Computed values

compound	symmetry	case	method	result
TaNbC2	P4/mmm	(110) surface, 4.5 Å film	MACE-MPA-0 (machine-learned potential)	surface energy 1.9 J m-2
Al5Ni2PtRu2	P4/mmm	-	PET-OMat-S (machine-learned potential)	G_Hill 81.24 GPa; VRH Young's modulus 210.9 GPa; elastic stiffness coefficient c11 237.4 GPa; elastic stiffness coefficient c12 146.2 GPa; elastic stiffness coefficient c13 129.6 GPa; elastic stiffness coefficient c33 285.6 GPa